Computed values

Task: estimate the HSE06 result for Pb_Ti in LiNbO3-type TiMgO3 (1 in 8).
Answer: lattice constant a 5.099 Å, lattice constant c 13.83 Å, mean distance from the doped site to its 3 nearest neighbours 2.071 Å and change in volume per atom 2.473 %

Task: estimate the PBEsol result for CoGdC in P42/mmc, #131.
Answer: lattice constant a 3.585 Å and lattice constant c 6.972 Å

Q: What does r2SCAN give for In5P4As in I-4, #82?
A: The lattice constant a is 9.399 Å, the lattice constant c is 5.945 Å, the density is 4.888 g/cm³, the mean distance to the nearest neighbour is 2.565 Å and the shortest distance between two atoms is 2.557 Å.

Q: What does PBEsol give for PdFeP in P4/nmm, #129?
A: The lattice constant a is 3.599 Å and the lattice constant c is 5.715 Å.